First-principles data

| compound | space group | case | theory | remark | wavenumber of the lowest-lying optical phonon at the Brillouin zone centre (negative if imaginary) [cm-1] |
|---|---|---|---|---|---|
| zinc blende indium phosphide | F4̄3m | uniaxially strained by -0.75% along [110] | DFT-PBEsol | - | 295.7 |
| MoS₂Se₂W | P6̄m2 | ε_biax = +3.6% in the (0001) plane | GFN1-xTB (tight binding) | - | 20.77 |
| Cu3Al | P4/mmm | -4.5% uniaxial strain along [001], other dimensions held | PET-OMat-S (machine-learned potential) | - | 156.5 |
| RuNi | P4/mmm | +1.5% uniaxial strain along [100] | DFT (LDA) | - | 184.3 |
| PbSi₉ | I4̄m2 | - | GFN1-xTB (tight binding) | - | 38.85 |
| NaLaZr2O6 | Imm2 | - | DFT-r2SCAN | - | 18.08 |
| SrZnVO4 | I4mm | - | PET-OMat-S (machine-learned potential) | - | -104.8 |
| sinoite (disilicon dinitride oxide) | - | - | DFT-PBEsol | - | 175.5 |
| cubic perovskite potassium magnesium hydride | - | - | DFT-PBE | - | 182.3 |
| CGe₃ | Cm | - | PET-OMat-S (machine-learned potential) | - | 62.42 |
| Sn2GeC | P3m1 | - | PET-OMAD-S (machine-learned potential) | - | 57.53 |
| As₂Li₅NZr | P4/mmm | - | MACE-MPA-0 (machine-learned potential) | - | -131.4 |
| AsFe₄InTi₂ | R3̄m | - | MACE-MPA-0 (machine-learned potential) | - | 115.0 |
| Al₄P₃Sb | P4̄3m | uniaxially strained by +1% along [001] | MACE-MPA-0+D3(BJ) (machine-learned potential) | - | 97.40 |
| BCr₆SiSn | P6̄ | - | PET-OMat-S (machine-learned potential) | - | 27.33 |
| Co₆TiW | P6̄m2 | - | PET-OMat-S (machine-learned potential) | - | 116.4 |
| Se₃TeZn₄ | P4̄3m | - | DFT-r2SCAN | - | 67.89 |
| Al8P2As3Sb3 | P3m1 | - | MACE-MPA-0 (machine-learned potential) | - | 31.24 |
| Al₆TaW | P4/mmm | - | DFT-PBEsol | - | 104.6 |
| rhombohedral nickel subsulfide | - | ε_biax = -1.5% in the (0001) plane | MACE-MPA-0 (machine-learned potential) | - | 159.2 |
| thallium indium disulfide | I4/mcm | lattice parameters set to TlInSe₂ values | DFT-PBEsol | - | -25.71 |
| AsIn₈N₇ | Fmm2 | - | GFN1-xTB (tight binding) | - | 49.20 |
| SiGe | Pmna | +4.5% shear strain between [100] and [010] | DFT-PBE | - | 71.94 |
| CoMgO₂ | P3m1 | - | MACE-MPA-0 (machine-learned potential) | not the ground state | 52.82 |